[rev-vdW-DF2] adsorbed CH₂ on Ir(211) with preadsorbed CH₃ at 8.2 per nm², surface cell area 1.09 nm² (remark: the layer rearranges into a higher form than its reference, and a lower one may exist): shortest bond from adsorbate C to surface Ir = 2.01 Å, C-H bond length within the adsorbate = 1.10 Å